With RPBE ΔSCF on r²SCAN+rVV10 geometries, we obtain for a Cl atom (in Cl3Si; bonded to Si, and to Co of the surface; one of 2 alike) of the adsorbed product of the step SiCl4 → SiCl3* + Cl* on bare Co(0001) surface (1.19 nm⁻² coverage) (remark: not checked against measurements; the product may have lower forms) a ΔBE(Cl 2p3/2) vs. Cl bonded to Si in SiCl₄(g) (adsorbate-free surface work function Φ added) of -2.89 eV.